First-principles data

Compound	Symmetry	System	expt.	Functional	Remark	E_form [eV/atom]
manganese cobalt selenide MnCo2Se6	C2/m, #12	nanosheet, thickness 1 layer	-	HSE06	doubtful: it includes the strain energy of another functional's geometry	-0.31
intermetallic Rh3Ni	Pmmm, #47	-	-	r2SCAN	-	0.05
β-magnesium molybdate	-	-	formation enthalpy -329.9 kcal/mol (298 K)	r²SCAN+rVV10	doubtful: it includes the strain energy of another functional's geometry	-2.51
titanium tin oxide Ti3Sn5O16	C2, #5	-	-	vdW-DF-C09	doubtful: it includes the strain energy of another functional's geometry	-2.36
ordered Cd0.125Hg0.125Zn0.75Te	Cm, #8	-	-	r2SCAN	-	-0.50
Pb3SSe2	C2/c, #15	-	-	SCAN+rVV10	doubtful: it includes the strain energy of another functional's geometry	-0.58
Sr6SSe3Te2	C2/m, #12	-	-	HSE06	-	-2.14
Fe2CaSiP	I4mm, #107	-	-	r2SCAN	doubtful: it includes the strain energy of another functional's geometry	-0.51